DFT results

amorphous Ga-Zn mixed oxide with a molar Ga-to-Zn ratio of 5:1, O atom (bonded to 3 Ga; 3.68 Å from the defect) at interstitial H (charge -1; as a hydroxyl; nearest metals Ga at 2.5 Å, Ga at 2.8 Å, Ga at 2.8 Å, Ga at 2.8 Å and Zn at 3.2 Å) by DFT (r2SCAN) (remark: such values missed their lab check; a learned potential made the glass; metals trap two of the electrons) → C_Q (e²qQ/h) of ¹⁷O -4.85 MHz, η (EFG) 0.87
amorphous 1:3:6 indium-gallium-zinc oxide, O atom (bonded to 2 In, 1 Ga and 1 Zn; 2.99 Å from the defect) at an O vacancy (charge 0; the missing O was bonded to 3 In and 1 Zn; nearest metals In at 2.0 Å, Zn at 2.4 Å, In at 2.5 Å, In at 2.5 Å and In at 3.0 Å) by LAK on r2SCAN geometries (remark: such values missed their lab check; a learned potential made the glass; it may ionize in a larger cell) → C_Q (e²qQ/h) of ¹⁷O 1.78 MHz
amorphous In-Ga oxide (In:Ga = 3:1), O atom (bonded to 3 In at 2.02 to 2.14 Å), defect-free, quenched sample 5 by LAK on r2SCAN geometries (remark: such values missed their lab check; a learned potential made the glass) → C_Q (e²qQ/h) of ¹⁷O 4.46 MHz
amorphous 5:1:6 indium-gallium-zinc oxide, O atom (bonded to 4 Zn; 2.63 Å from the defect) at an O vacancy holding one H (charge +1; as H on metal; the missing O was bonded to 2 In and 2 Zn; nearest metals Zn at 1.7 Å, In at 2.0 Å, In at 2.6 Å, Zn at 2.8 Å and Zn at 3.0 Å) by LAK on r2SCAN geometries (remark: such values missed their lab check; a learned potential made the glass) → C_Q (e²qQ/h) of ¹⁷O -2.12 MHz
amorphous In-Ga mixed oxide with a molar In-to-Ga ratio of 1:5, O atom (bonded to 4 Ga; 2.26 Å from the defect) at an O vacancy (charge +2; the missing O was bonded to 3 Ga; nearest metals Ga at 2.0 Å, Ga at 2.0 Å, Ga at 2.3 Å, Ga at 2.8 Å and Ga at 3.0 Å) by LAK on r2SCAN geometries (remark: such values missed their lab check; a learned potential made the glass) → C_Q (e²qQ/h) of ¹⁷O -2.13 MHz
amorphous 2:3:1 indium-gallium-zinc oxide, O atom (neighbours In at 2.07 Å (which has 5 O), In at 2.13 Å (6 O), In at 2.15 Å (6 O), In at 2.54 Å (4 O); 3.6 Å from the defect) at an O vacancy holding one H (charge -1; as H on metal; the missing O was bonded to 1 In and 2 Ga; nearest metals Ga at 1.7 Å, In at 1.8 Å, Ga at 2.1 Å, Ga at 3.0 Å and Ga at 3.5 Å) by HSE06 on r2SCAN geometries (remark: such values missed their lab check; a learned potential made the glass; the structure isn't a minimum in HSE06; metals trap two of the electrons, and in HSE06 such forms are almost never as stable as charge +1; includes a lasting rearrangement of the glass) → C_Q (e²qQ/h) of ¹⁷O 2.44 MHz, η (EFG) 0.17
amorphous Ga-Zn mixed oxide with a molar Ga-to-Zn ratio of 1:1, O atom (bonded to 2 Ga and 2 Zn; 3.04 Å from the defect) at interstitial H (charge -1; as H on metal; nearest metals Zn at 1.6 Å, Zn at 1.8 Å, Ga at 3.1 Å, Ga at 3.1 Å and Zn at 3.3 Å) by DFT (r2SCAN) (remark: such values missed their lab check; a learned potential made the glass; usually not the lowest form at this charge) → C_Q (e²qQ/h) of ¹⁷O -2.95 MHz, η (EFG) 0.23
amorphous In-Zn mixed oxide with a molar In-to-Zn ratio of 2:1, O atom (bonded to 4 In at 2.14 to 2.22 Å), defect-free, quenched sample 4 by LAK on r2SCAN geometries (remark: such values missed their lab check; a learned potential made the glass) → C_Q (e²qQ/h) of ¹⁷O -1.47 MHz